Fe6InSb (space group P4/mmm, tetragonal), (001) in-plane biaxial strain of +3.6% / HSE12 / calculated Eg: 0.00 eV
TiRuAl5 (space group P4/mmm, tetragonal), (001) in-plane biaxial strain of -1% / rMS-RPBEl / calculated Eg: 0.00 eV
C6H13ClN2 (space group Cmc21, orthorhombic) / r2SCAN+D4 / calculated Eg: 5.22 eV
ordered Cs0.25Rb0.25K0.5CaBi (space group I4mm, tetragonal) / SCAN0 / calculated Eg: 2.14 eV